Simulation summary

Task: estimate the r2SCAN with semicore states result for an O atom (bonded to 1 In and 2 Ga at 1.86 to 2.29 Å) in amorphous In-Ga-O with In:Ga = 1:2 (melt-quench model no. 5, without defects) (remark: such values missed their lab check; a learned potential made the glass).
Answer: oxygen-17 quadrupolar coupling C_Q 6.53 MHz